Calculated properties

| Compound | Space group | Theory | Result |
|---|---|---|---|
| Ca₂TiSn₂O₈ | C2/m | r2SCAN | effective mass of electrons 0.71 m_0 |
| CePt₂GeSi | P4/nmm | r2SCAN | avg. Bader charge (Ce) 1.64 e; avg. Bader charge (Pt) -1.39 e; avg. Bader charge (Ge) 0.25 e; avg. Bader charge (Si) 0.88 e |
| NpTi2O6 | C2/m | r²SCAN+U | site-projected magnetic moment of Np 2.62 μ_B |
| KNaCa₂Cl₆ | R3 | r²SCAN with spin–orbit coupling | r2SCAN+SOC band gap 6.22 eV |
| Mn₂WAl | P4/mmm | r2SCAN | Mn 3d orbital occupancy per atom 5.8; Mn 3d-band center vs. E_F (occupied states) -2.35 eV; W 5d orbital occupancy per atom 5.1; W 5d-band center vs. E_F (occupied states) -2.74 eV; Al 3p orbital occupancy per atom 2.6; Al 3p-band center vs. E_F (occupied states) -3.58 eV |
| NbPt3Zn2 | P4/mmm | r2SCAN | PDOS(E_F) of niobium 4d orbitals per eV per atom of Nb 0.88; PDOS(E_F) of platinum 5d orbitals per eV per atom of Pt 0.21; PDOS(E_F) of zinc 3d orbitals per eV per atom of Zn 0.007 |
| Lu₅Y₁₁O₂₄ | P1 | r2SCAN | density-of-states mass of conduction electrons 0.52 m_0; electron effective density of states (Nc) at 300 K 9.4e+18 per cm³; energy separation between the two lowest conduction bands 0.53 eV; effective mass (holes) 5.1 m_0; m_h* (DOS) 7.1 m_0; effective DOS N_v (T = 300 K) 4.7e+20 per cm³ |
| CuAs4S3Cl | Pbcm | r²SCAN+rVV10 | elastic tensor component C44 10.1 GPa; elastic tensor component C55 10.8 GPa; elastic tensor component C66 7.4 GPa |